Simulation summary

crystal & system & theory & remark & nuclear quadrupole coupling constant C_Q of ¹⁷O [MHz] & EFG asymmetry parameter η \\
\hline
amorphous-phase InGaZnO$_{4}$ & O atom (of a hydroxyl; neighbours Ga at 1.89 Å (which has 4 O), In at 2.25 Å (6 O); H at 0.987 Å; 0.99 Å from the defect) at interstitial H (charge -1; as a hydroxyl; nearest metals Ga at 2.5 Å, Ga at 2.7 Å, In at 2.8 Å, Ga at 3.2 Å and Zn at 3.2 Å) & r²SCAN & such values missed their lab check; a learned potential made the glass; it may ionize in a larger cell; metals trap two of the electrons, and in HSE06 such forms are almost never as stable as charge +1; includes a lasting rearrangement of the glass & 5.40 & 0.80 \\